Simulation summary

According to PBEsol on r2SCAN geometries, one impact of a neutral 35 eV Ar atom on restructured model of amorphous Si3N4 containing NH2 and NH (incident along the normal, on a line that passes 1.12 Å from N 4.2 Å below the top and 0.41 Å from Si 5.2 Å below the top, slab at 0 K, at the moment of the greatest force on the projectile) (remark: not checked against measurements; one trajectory, not a mean; a learned potential made the glass) has an E_pot relative to the resting slab plus the isolated projectile of 13.59 eV.